Nb4AgAu3In4 (space group Imm2) / PET-OMat-S (machine-learned potential) / polycrystalline shear wave velocity 1.930 km/s / elastic-constant Debye temperature T_D 240.7 K
VPt3Se5Te3 (space group No. 156) / r²SCAN+D3(BJ) / DOS near E_F (about ±0.4 eV) 0.341 states/eV per atom / spin polarization P close to the Fermi level 49.94 % / max. atomic spin moment m_s 1.915 μB
YAu2Ga2 (space group No. 67), substitutional Cd on the Ga site (4-fold site), substituted fraction x = 1/12 / r²SCAN+D3(BJ)+SOC (remark: doubtful: it includes the strain energy of another functional's geometry) / substitutional energy 0.59 eV
Ca3W2N6, (101) surface slab, around 8 Å in thickness, indices relative to the ordered structure's axes / optB88-vdW / E_vac − E_CBM 3.61 eV
MoP (space group No. 156), substitutional Fe on the Mo site, substituted fraction x = 1/18 / r²SCAN / substitutional energy 1.42 eV
NiTi2O5(001) surface (space group No. 63), film 14.8 angstroms in thickness / HISS / computed bandgap 4.31 eV
MgAgCu2(100) surface (space group No. 119), film 7.7 angstroms in thickness / HSE06 (remark: doubtful: it includes the strain energy of another functional's geometry) / surface energy γ 1.07 J m-2
Ru2IrSi3 (space group No. 123), neutral vacancy on the Ir sublattice, calculated in a cell of 24 atoms / LDA (VWN) / DOS near E_F (about ±0.4 eV) 0.274 states/eV per atom
MgLaIrSi2(100) surface (space group No. 119), film 6.2 angstroms in thickness / optB86b-vdW (remark: doubtful: it includes the strain energy of another functional's geometry) / surface energy γ 1.65 J m-2
In2Al5As5Sb2 (space group No. 8), neutral vacancy on the Sb sublattice (site 2 of 2), calculated in a cell of 42 atoms / LDA (remark: doubtful: the moment doesn't fit the electron count, so bands are partly filled on this k-mesh) / computed energy separation between the highest filled and lowest empty states 0.000 eV
CuAlSnSe4 (space group Imma), neutral Se vacancy (next to 2 Al, 1 Cu and 1 Sn), 28-atom cell, from the pure elements / r²SCAN / ΔE_f 2.16 eV
Sc3IrGa2Al3, (10-10) surface slab, roughly 12 angstroms thick, using the ordered phase's crystallographic axes, outermost gallium atoms replaced by tin / LDA / vacuum work function 3.89 eV
CaMnSb2 (space group P4/nmm), neutral Sb vacancy (8-fold site), 32-atom cell, from the pure elements / SevenNet-0 (machine-learned potential) (remark: not the ground state) / ΔE_f 0.56 eV
BaGaTaO5(110) surface (space group No. 15), film 10.7 angstroms in thickness / rev-vdW-DF2 / E_vac − E_CBM 1.95 eV
Ti5Cu (space group No. 65) / EAM (force field) / incompressibility 102 GPa
Sn2OFBr(110) surface (space group No. 67), film 10.3 angstroms in thickness / HSE06 / computed minimum vertical band gap 2.943 eV
SnPb2P2Se6 (space group No. 143) / r²SCAN / polycrystalline shear wave velocity 1.425 km/s / elastic-constant Debye temperature T_D 155.9 K
Cu2P(100) surface (space group No. 129), film 10.9 angstroms in thickness / mBEEF (remark: doubtful: it includes the strain energy of another functional's geometry) / surface energy γ 0.65 J m-2
BaAg3In, (100) film, about 8 Å thick / PBEsol / vacuum work function 3.61 eV
ZrIrAs(100) surface (space group No. 44), film 6.2 angstroms in thickness / PBEsol / vacuum work function 4.24 eV
ScAgSn(11-20) surface (space group No. 187), film 9.3 angstroms in thickness / WC (remark: doubtful: it includes the strain energy of another functional's geometry) / surface energy γ 1.21 J m-2
HfZrTi2As2 (space group I4mm) / r²SCAN / DOS near E_F (about ±0.4 eV) 0.530 states/eV per atom
TeOSe (space group No. 11), neutral vacancy on the O sublattice, calculated in a cell of 24 atoms / rVV10 / computed widest band gap in the vicinity of the Fermi level 0.663 eV / computed energy separation between the highest filled and lowest empty states 0.663 eV
Cu2ZnBr4 (space group No. 111) / HSE06 / average volume per atom 26.5 Å³/atom